DFT results

Calculations on TiFeIr₂ (space group Fm3̄m) with r²SCAN yield a calculated band gap of 0.00 eV. With DD-RSH-CAM with spin-orbit coupling, we obtain for Ag3InF6 (space group P-31c) a calculated band gap of 5.17 eV. With HSE06, we obtain for Rb₄YSc₃S₈ (space group R3̄m) a calculated band gap of 2.89 eV. Calculations on (NH₄)₈(SeO₃I)(IO₄)₇ (space group P1) with HSE06+D3 yield a calculated band gap of 2.93 eV. With r²SCAN, we obtain for Co₁₈Ag₂₀Ge₃ (space group P3̄) a calculated band gap of 0.00 eV. Calculations on Zn2GaSbN4 (space group Pna21) with HSE06 yield a calculated band gap of 1.91 eV. Calculations on B1 magnesium sulphide with HSEsol yield a calculated band gap of 3.79 eV. With HSE06, we obtain for AgCd₂GaSe₂S₂ (space group Cm) a calculated band gap of 0.98 eV. With r²SCAN, we obtain for NbV2O6 (space group Pmn21) a calculated band gap of 0.00 eV. With HSE06, we obtain for HgSi2O4 (space group P3m1) a calculated band gap of 2.93 eV. With r2SCAN+rVV10, we obtain for W₈SnBi (space group P4/mmm) a calculated band gap of 0.00 eV. Calculations on Gd3O(CO3)3(OH) (space group P31c) with HSE06 yield a calculated band gap of 6.04 eV. With HSEsol, we obtain for Pb₇HgAl₁₆Se₁₆S₁₆ (space group P2) a calculated band gap of 2.46 eV. With GW (G0W0@r2SCAN), we obtain for Ca4Bi2O (space group I4/mmm) (start: r²SCAN) a calculated band gap of 1.99 eV. With HSE06, we obtain for aragonite-type lanthanum orthoborate a calculated band gap of 6.68 eV. With HSE06, we obtain for Sr₂TaO₄Cl (space group Pbcm) a calculated band gap of 5.80 eV. With HSE06, we obtain for Zn4Sb2Te3 (space group P2221) a calculated band gap of 1.70 eV. Experiment gives As2Te0.5Se2.5 (alloy, amorphous) an optical gap of 1.13 eV (298 K, photon energy where absorption coefficient is about 8 cm-1, optical transmission). With r2SCAN+rVV10, we obtain for ordered As₂Te₀.₅Se₂.₅ (space group Cm) a calculated band gap of 0.67 eV. In experiments on Sn4As3 (R-3m), the band gap is 0 eV (laitakarite type, a metal, no gap). Calculations on Sn₄As₃ (space group R3̄m) with r2SCAN+rVV10 yield a calculated band gap of 0.00 eV. With PBE0, we obtain for MgAl₂₈O₄₂ (space group P3) a calculated band gap of 5.20 eV. Calculations on V₁₂O₁₃ (space group P1̄) with HSE06 yield a calculated band gap of 1.19 eV. Calculations on Ni₄Ta₂O₉ (space group P3̄c1) with HSE06 yield a calculated band gap of 4.67 eV. Calculations on GdBeScO₄ (space group Pnma) with r²SCAN yield a calculated band gap of 4.21 eV. Calculations on Gd8MnGa7O24 (space group P21/c) with HSE06 yield a calculated band gap of 3.13 eV.